First-principles data

Calculations on orthorhombic K2NaI2Br (Immm) with rev-vdW-DF2 (remark: doubtful: it includes the strain energy of another functional's geometry) yield a formation energy referenced to the Immm phases of K2NaI3 and K2NaBr3 of 7.706 meV per atom.